Calculations on a substitutional manganese impurity at the cobalt site (Mn<sub>Co</sub>) in intermetallic TaCoCuAl (F-43m) (1-in-8 replacement) with DFT (r2SCAN) (remark: doubtful) yield a lattice constant a of 5.977 Å, a mean distance from the doped site to its 8 nearest neighbours of 2.594 Å and a change in volume per atom of 0.945 %.
With DFT-PBEsol, we obtain for a (010)-oriented surface of titanium vanadium oxide (TiVO<sub>4</sub>) (Imm2) (5.6 Å thick) a work function of 4.68 eV.
Calculations on titanium nickel silicide (TiNi<sub>2</sub>Si<sub>6</sub>) (P-3m1) with vdW-DF yield a calculated band gap of 0.00 eV.
Calculations on calcium yttrium lutetium oxide (Ca<sub>2</sub>YLu<sub>3</sub>O<sub>8</sub>) (Cm) with DFT-PBEsol yield an electron effective mass of 0.75 m_e.